Simulation summary

InSiO3 (P-31m); SevenNet-l3i5 (machine-learned potential); single-crystal elastic constant C44: 16.43 GPa; Poisson's ratio (Voigt–Reuss–Hill average): 0.349; polycrystalline P-wave velocity: 6.276 km s⁻¹; polycrystalline shear wave velocity: 3.020 km s⁻¹; Debye temperature from elastic constants: 422.3 K
HfW2TiO8 (No. 35), H_O (site 1 of 4), 12.5% H doping; PBEsol; electronic density of states near the Fermi level (within about 0.4 eV): 0.387 states/eV per atom
TiAu2Zn2 (No. 63), neutral V_Zn (14-fold site), 30-atom supercell; LDA; electronic density of states near the Fermi level (within about 0.4 eV): 0.522 states/eV per atom
HgZnS2, thin film exposing the (11-20) face, about 8 Å thick, orientation given in the ordered crystal's axes, with selenium in place of the outermost sulfur; PBEsol; avg. NN distance r_NN: 2.350 Å; vertical height h between the lowest and highest atoms: 7.047 Å; nearest-neighbor distance between a substituted site and the rest of the film: 2.387 Å
CuZn8 (No. 139), (110) surface, film thickness 11.4 Å; PBEsol; specific surface energy: 1.13 J/m²
Co3Pt2Al (No. 123); EAM (force field); single-crystal elastic constant C44: 80.68 GPa; Poisson's ratio (Voigt–Reuss–Hill average): 0.347; polycrystalline P-wave velocity: 4.442 km s⁻¹; polycrystalline shear wave velocity: 2.148 km s⁻¹; Debye temperature from elastic constants: 304.6 K
Fe3Co4 (No. 139); PBEsol; E_f: -0.01 eV atom⁻¹
TiAgCuAl (P4mm), neutral Cu-on-Ti antisite, 32-atom cell; r2SCAN; electronic density of states near the Fermi level (within about 0.4 eV): 0.538 states/eV per atom
Fe2Co2PtNi (No. 164), (10-10) surface, film thickness 7.0 Å; r2SCAN; calculated energy gap: 0.00 eV
Ir8SiO15 (P1), middle pair; PBEsol; electronic density of states near the Fermi level (within about 0.4 eV): 0.569 states/eV per atom; defect–defect interaction energy (negative if attractive): -0.571 eV
CoNi3Cu2Al6 (No. 38); HSE06; electronic density of states near the Fermi level (within about 0.4 eV): 0.274 states/eV per atom
BaPtBi (No. 187), neutral H_i, 24 atoms per supercell, pure elements as reference; HSE06 (remark: doubtful: it includes the strain energy of another functional's geometry); energy of formation: 0.10 eV
Hf9Re4O3 (No. 194), neutral N_i, 32-atom supercell; r2SCAN (remark: doubtful: a label or description may not fit the structure that was computed); electronic density of states near the Fermi level (within about 0.4 eV): 0.551 states/eV per atom
SrScAs (I4/mmm), (100) surface, 8.7 Å film; r2SCAN; workfunction: 3.08 eV
Cs2AgNbSe4 (No. 70), W_Nb, 1-in-4 replacement; HSE06 (remark: doubtful: it includes the strain energy of another functional's geometry); ΔE_sub: 2.65 eV
wurtzite zinc selenide, Ta_Zn, 12.5% Ta doping; LDA (remark: doubtful: the moment doesn't fit the electron count, so bands are partly filled on this k-mesh); total spin magnetic moment of the cell: 2.847 μ_B; maximum local spin moment: 2.070 μ_B
Mg2Cd4ZnSe7 (No. 160), neutral V_Mg (site 1 of 2), 42 atoms per supercell, pure elements as reference; PET-OMat-S (machine-learned potential); energy of formation: 4.51 eV
Ag5Au3Al6 (No. 38); SevenNet-0 (machine-learned potential); maximum zone-centre vibrational frequency of the computational cell: 276.2 1/cm
FeCo2 (No. 123); PBEsol+DMFT; largest local d moment surviving at long times in the paramagnet: 2.359 μ_B; largest unscreened (instantaneous) d-shell local moment: 2.650 μ_B
TiCrN (P4/nmm), (100) surface, 5.9 Å film; MS1 (remark: doubtful: it includes the strain energy of another functional's geometry); specific surface energy: 2.96 J/m²
Y2Ni4GeAs3 (P-4m2), neutral Ni vacancy (site 1 of 3), 30-atom cell, from the pure elements; r2SCAN; energy of formation: 0.55 eV
Cs2CaCl2I2 (No. 139); HSE06; unit-cell edge length a: 5.507 Å; cell length c: 19.38 Å; calculated density: 3.562 g cm⁻³; avg. NN distance r_NN: 3.158 Å; shortest nearest-neighbor distance: 2.754 Å
MgCrAlO4 (Imma); HSE06; V/N: 9.8 Å³/atom
In4N3As (P3m1), (11-20) surface, 3.7 Å film; PBEsol; calculated energy gap: 1.36 eV
InAl7N8 (No. 6), neutral V_N (site 3 of 8), 32 atoms per supercell, pure elements as reference; MACE-MPA-0+D3(BJ) (machine-learned potential); energy of formation: 3.60 eV
Sr4Ir2NiPtGa8 (Cm); PBEsol; V/N: 20.7 Å³/atom
GdPtAl4Ge2 (No. 12); PBEsol; unit-cell edge length a: 7.184 Å; b-axis lattice constant: 4.152 Å; cell length c: 10.63 Å; calculated density: 6.510 g cm⁻³; avg. NN distance r_NN: 2.587 Å; mean interatomic distance between platinum and its 8 nearest neighbouring atoms: 2.520 Å
cadmium telluride (No. 61), (010) surface, film thickness 9.2 Å; WC; electron affinity χ: 3.71 eV; vs lab value: CdTe (zinc blende, F-43m): electron affinity 4.3 eV
Ba6O5F (No. 12), (010) surface, film thickness 17.4 Å; r2SCAN; electronic density of states near the Fermi level (within about 0.2 eV): 0.281 states/eV per atom
In2SnS (No. 122), (110) surface, film thickness 8.8 Å; HSE03+SOC; electron affinity χ: 3.73 eV
MgIn2As2, thin film exposing the (10-10) face, about 10 Å thick, orientation given in the ordered crystal's axes, with aluminum in place of the outermost indium; HSE03; calculated energy gap: 0.00 eV
PbSn4SeTe4 (I4/mmm), (100) surface, 6.6 Å film; rev-vdW-DF2 (remark: doubtful: it includes the strain energy of another functional's geometry); specific surface energy: 0.55 J/m²